Computed values

## electron-attachment-induced fragmentation of gaseous Al(O$_2$CH) into O$_2$CH⁻ and a neutral aluminum atom
r2SCAN-D4//ωB97X-D3(BJ) results
remark: not checked against measurements
thermodynamic energy threshold E$_{thr}$ at 0 K: 1.83 eV